Simulation summary

Au<sub>6</sub>Pd<sub>5</sub>Mn (Immm); DFT (r2SCAN); sizes of spin moments (with spin-orbit coupling, Mn): 4.33 μB
NaPuSnCl6 (P-31c); r2SCAN+U; sizes of spin moments (with spin-orbit coupling, Pu): 4.56 μB; net spin moment (with spin-orbit coupling): 4.85 μB per formula unit
Na3CoSn3S8 (R-3m); DFT (r2SCAN); sizes of spin moments (with spin-orbit coupling, Co): 2.25 μB
CuPt<sub>5</sub>Mn<sub>2</sub> (I4/mmm); DFT (r2SCAN); sizes of spin moments (with spin-orbit coupling, Mn): 4.01 μB; net spin moment (with spin-orbit coupling): 8.46 μB per formula unit
Ga3Cm(BO3)4 (R32); DFT (r2SCAN); sizes of spin moments (with spin-orbit coupling, Cm): 6.29 μB; net spin moment (with spin-orbit coupling): 6.84 μB per formula unit
FeCuFrF<sub>6</sub> (P1); r2SCAN+U; sizes of spin moments (with spin-orbit coupling, Cu): 0.78 μB; sizes of spin moments (with spin-orbit coupling, Fe): 4.05 μB
TaVMoFe (F-43m); DFT (r2SCAN); sizes of spin moments (with spin-orbit coupling, Ta): 0.28 μB; sizes of spin moments (with spin-orbit coupling, V): 1.10 μB; sizes of spin moments (with spin-orbit coupling, Mo): 0.34 μB; sizes of spin moments (with spin-orbit coupling, Fe): 2.24 μB; net spin moment (with spin-orbit coupling): 0.73 μB per formula unit
MnPbF<sub>6</sub> (Fm-3m); r2SCAN+U; sizes of spin moments (with spin-orbit coupling, Mn): 2.54 μB
Ir<sub>3</sub>Ni (P4/mmm); DFT (r2SCAN); sizes of spin moments (with spin-orbit coupling, Ni): 0.26 μB; net spin moment (with spin-orbit coupling): 0.31 μB per formula unit
CoTa<sub>2</sub>P (Amm2); DFT (r2SCAN); sizes of spin moments (with spin-orbit coupling, Co): 0.37 μB
VNb<sub>3</sub>Te<sub>8</sub> (P-6m2); r2SCAN+rVV10; sizes of spin moments (with spin-orbit coupling, Nb): 0.52 μB; sizes of spin moments (with spin-orbit coupling, V): 1.39 μB; net spin moment (with spin-orbit coupling): 3.35 μB per formula unit
Pt<sub>2</sub>PdAgO<sub>6</sub> (Cmmm); DFT (r2SCAN); sizes of spin moments (with spin-orbit coupling, Ag): 0.25 μB; net spin moment (with spin-orbit coupling): 0.64 μB per formula unit
Pu<sub>2</sub>HgBr<sub>6</sub> (C2/m); r2SCAN+rVV10; sizes of spin moments (with spin-orbit coupling, Pu): 4.64 μB
Fe<sub>9</sub>Ta<sub>2</sub>Sc (R-3m); DFT (r2SCAN); sizes of spin moments (with spin-orbit coupling, Sc): 0.42 μB; sizes of spin moments (with spin-orbit coupling, Ta): 0.62 μB; net spin moment (with spin-orbit coupling): 18.39 μB per formula unit
CoTe<sub>2</sub>O<sub>5</sub> (Pbcn); r2SCAN+U; sizes of spin moments (with spin-orbit coupling, Co): 2.63 μB
NpUSr<sub>2</sub>O<sub>6</sub> (P2<sub>1</sub>/c); r2SCAN+U; sizes of spin moments (with spin-orbit coupling, U): 1.56 μB; sizes of spin moments (with spin-orbit coupling, Np): 2.48 μB; net spin moment (with spin-orbit coupling): 4.76 μB per formula unit
Pb<sub>2</sub>Cu<sub>7</sub>As<sub>6</sub>O<sub>24</sub> (P-1); r2SCAN+U; sizes of spin moments (with spin-orbit coupling, Cu): 0.73 μB; net spin moment (with spin-orbit coupling): 1.00 μB per formula unit
Co5Ir2 (C2/m); DFT (r2SCAN); sizes of spin moments (with spin-orbit coupling, Co): 2.06 μB; sizes of spin moments (with spin-orbit coupling, Ir): 0.80 μB; net spin moment (with spin-orbit coupling): 11.43 μB per formula unit
ZrMn6AlSn5 (P-6m2); DFT (r2SCAN); sizes of spin moments (with spin-orbit coupling, Mn): 3.49 μB
FeAuF6 (R-3); r2SCAN+U; sizes of spin moments (with spin-orbit coupling, Fe): 4.00 μB; sizes of spin moments (with spin-orbit coupling, Au): 0.96 μB; net spin moment (with spin-orbit coupling): 3.06 μB per formula unit
Zn<sub>2</sub>FrF<sub>6</sub> (P-31m); DFT (r2SCAN); sizes of spin moments (with spin-orbit coupling, Zn): 0.16 μB; net spin moment (with spin-orbit coupling): 0.99 μB per formula unit
MoNbTe<sub>4</sub> (C2/m); r2SCAN+rVV10; sizes of spin moments (with spin-orbit coupling, Mo): 1.27 μB
PaHSeBr (R3m); r2SCAN+rVV10; sizes of spin moments (with spin-orbit coupling, Pa): 0.68 μB; net spin moment (with spin-orbit coupling): 0.94 μB per formula unit
RaAmTa2O7 (Immm); DFT (r2SCAN); sizes of spin moments (with spin-orbit coupling, Am): 5.91 μB
Cs2HgUCl6 (P21/m); r2SCAN+rVV10; sizes of spin moments (with spin-orbit coupling, U): 1.75 μB; net spin moment (with spin-orbit coupling): 1.89 μB per formula unit
Sn<sub>2</sub>NpTlI<sub>8</sub> (P2/m); r2SCAN+U; sizes of spin moments (with spin-orbit coupling, Np): 3.74 μB; net spin moment (with spin-orbit coupling): 3.89 μB per formula unit
Ta<sub>4</sub>InTe<sub>6</sub>Se<sub>2</sub> (Imm2); r2SCAN+rVV10; sizes of spin moments (with spin-orbit coupling, Ta): 0.14 μB; net spin moment (with spin-orbit coupling): 0.96 μB per formula unit
ULiCsTe<sub>3</sub> (Cmcm); r2SCAN+rVV10; sizes of spin moments (with spin-orbit coupling, U): 2.06 μB; net spin moment (with spin-orbit coupling): 1.92 μB per formula unit
NbHfSc (P4/nmm); DFT (r2SCAN); sizes of spin moments (with spin-orbit coupling, Hf): 0.19 μB; net spin moment (with spin-orbit coupling): 0.22 μB per formula unit
Ba<sub>2</sub>CmWO<sub>6</sub> (C2/m); r2SCAN+U; sizes of spin moments (with spin-orbit coupling, Cm): 6.11 μB; sizes of spin moments (with spin-orbit coupling, W): 0.41 μB
LiCmTiO<sub>4</sub> (P4/nmm); DFT (r2SCAN); sizes of spin moments (with spin-orbit coupling, Cm): 6.17 μB
Au<sub>5</sub>Pd<sub>12</sub>Mn (C2/m); DFT (r2SCAN); sizes of spin moments (with spin-orbit coupling, Mn): 4.24 μB; sizes of spin moments (with spin-orbit coupling, Pd): 0.14 μB; net spin moment (with spin-orbit coupling): 6.10 μB per formula unit